Simulation summary

At the DFT (r2SCAN) level, the 193Ir Mössbauer spectrum of SrIrGa2 (space group R-3m) shows an isomer shift against Ir metal (Ir) of 0.30 mm/s.
At the DFT (r2SCAN) level, La2FeGe3 (space group Fmmm) shows a mean Bader charge (La) of 1.50 e, a mean Bader charge (Fe) of -0.23 e and a mean Bader charge (Ge) of -0.92 e.